Calculated properties

crystal & space group & functional & average bond length from Li to its 4 closest atoms [Å] \\
\hline
monoclinic Li$_{2}$SiS$_{3}$ & Cc, no. 9 & PBEsol & 2.446 \\